| Compound | Space group | System | Method | Remark | Result |
|---|---|---|---|---|---|
| surface reaction NH(ads) → H(ads) + N(ads) on Ir(111) | - | - | optB88-vdW//rev-vdW-DF2 | the same calculation in rev-vdW-DF2 missed its lab check | forward activation barrier from the adsorbed reactant 1.24 eV |
| beryllia | P6₃mc | (10-10) IDB*, periodic images 30 Å apart | DFT-r2SCAN | not checked against measurements | theoretical bandgap narrowing 0.058 eV; VBM shift relative to the perfect crystal 0.051 eV; CBM shift relative to the perfect crystal -0.006 eV |
| bare W(110) against amorphous Si₃N₄ having 4.3 NH₂ and 4.3 NH sites per nm² | - | initial uptake of tetrakis(tert-butoxo)hafnium after the inhibitor acetic acid (100 Pa; a layer with a one-molecule gap in each cell wherever it stays), precursor pressure of 10 Pa | transition-state theory on optB88-vdW//r2SCAN+rVV10 (no better than guessing on published processes) | r2SCAN+rVV10 missed its lab check on sticking probabilities; first steps on ideal surfaces, not a film's selectivity; one patch of a glass that a learned potential made; the slab has a lower form; this approach missed its lab check on selectivity; uptake on W(110) is rough | log10 of the uptake selectivity for W(110) over Si₃N₄ (ratio of rates) at 150 °C -19.4; log10 of the uptake selectivity for W(110) over Si₃N₄ (ratio of rates) at 250 °C -15.7; log10 of the uptake selectivity for W(110) over Si₃N₄ (ratio of rates) at 350 °C -13.0 |
| AlN in the flat-layer P6_3/mmc-type hexagonal structure (planarity imposed), 16.7% of cation sites occupied by B | - | wz (0001) in-plane lattice, ε∥ = +3%, 1 SQS, Al₄₀B₈N₄₈ | r2SCAN+rVV10 | - | mean net Bader charge of Al 2.52 e; mean net Bader charge of B 2.26 e; mean net Bader charge of N -2.47 e |
| molybdenum | Im-3m | Ag solute substituting for Mo at the edge dislocation with Burgers vector 1/2⟨111⟩, Burgers vector b = 1/2⟨111⟩, ξ = ⟨112⟩, glide on (110), linear defect density of 1 per 7.7 Å | DFT-PBEsol | - | Ag nearest-neighbour distance at the dislocation core 2.72 Å; q_Löwdin(Ag) at the dislocation core 0.50 e; distance r from the core center, most stable site 1.8 Å; excess Voronoi cell volume at its preferred segregation site in the solute-free core 15.5 % |
| CrB-type niobium monoboride | Cmcm | DFT-r2SCAN optimised structure, c0 < a0 < b0 | HSE06 + Boltzmann transport with a constant mean free path | the same calculation in r2SCAN missed its lab check | Hall carrier concentration nH at 295 K (from the magnitude of the mean RH) 1.03 ×10²² cm⁻³; Hall mobility μH at 295 K per nanometer of mean free path 4.16 cm² V⁻¹ s⁻¹ |
| *POF₃ → *PF₃ + *O over Ru(0001) | - | - | rev-vdW-DF2 | - | oxygen-phosphorus distance in the activated complex (bond being broken) 1.96 Å; TS imaginary mode frequency with a frozen slab (absolute value) 101 cm-1; net Bader charge of the adsorbate at the transition state -0.83 e; E_ZPE(TS) − E_ZPE(IS) -0.01 eV |
| W (110), bare | - | reaction MoCp2H2 → C10H11Mo* + H* (by C-H scission; MoCp2H2 = bis(cyclopentadienyl)dihydridomolybdenum) at a full inhibitor layer of acetic acid (bound by AcOH → C2H3O2* + ½ H2; 7.4 per nm²), surface cell area 1.48 nm², p = 10 Pa | transition-state theory on rev-vdW-DF2//r2SCAN+rVV10 | not checked against measurements; from a constrained structure, not a true saddle; the final products' energy is unknown; with estimated vibrations | log10(r_net / s⁻¹) per site at 150 °C, competing reactions neglected -91.3; log10(r_net / s⁻¹) per site at 250 °C, competing reactions neglected -74.1; log10(r_net / s⁻¹) per site at 350 °C, competing reactions neglected -62.3 |
| P substituting for Si at the Σ9 (221)[1-10] symmetric tilt grain boundary in fluorite CoSi2 | - | substitutional at a Si site 1.9 Å from the GB plane, one solute per 1.27 nm² | DFT-r2SCAN | not checked against measurements | segregation energy from substitutional solution in the CoSi₂ bulk (negative when the solute is bound) 0.05 eV |
| reaction IrF₆* + AlCl₃* → IrF₅* + AlCl₃F* on the Al/Ir-terminated IrAl(110) surface | - | - | harmonic transition-state theory on optB88-vdW//rev-vdW-DF2 | the same calculation in rev-vdW-DF2 missed its lab check on barriers; the surface itself rearranges; only an estimate, as no saddle converged | lg(kf/s⁻¹) at 200 °C, site-normalised, unit coverages 4.5; lg(kf/s⁻¹) at 300 °C, site-normalised, unit coverages 5.8; lg(kf/s⁻¹) at 400 °C, site-normalised, unit coverages 6.7 |
| gaseous [Ti(iPr)4]2 | - | - | PBE0-D3(BJ) | - | electric dipole moment 0.09 D; E(HOMO) -6.49 eV; theoretical E_gap (HOMO-LUMO) 5.42 eV; zero-point vibrational energy (ZPVE) 1931.4 kJ/mol; molar entropy under standard conditions of pressure, 298 K 1061 J/(mol K); calculated harmonic wavenumber of the strongest IR absorption band 3006 cm-1 |
| amorphous InGaZnO₄ generated with a cooling rate of 270 K/ps | - | In atom (with a share of the trapped electrons; neighbours O at 2.08, 2.14, 2.26, 2.31 and 2.51 Å; nearest metal Zn at 2.89 Å; 1.88 Å from the defect) at an O vacancy (charge 0; the missing O was bonded to 2 In and 2 Zn; nearest metals Zn at 1.5 Å, Zn at 1.9 Å, In at 1.9 Å, In at 2.4 Å and Ga at 3.5 Å) | r2SCAN ΔSCF | not checked against measurements; a learned potential made the glass | EB(In 3d) − ⟨EB(In 3d, defect-free film)⟩ -0.45 eV |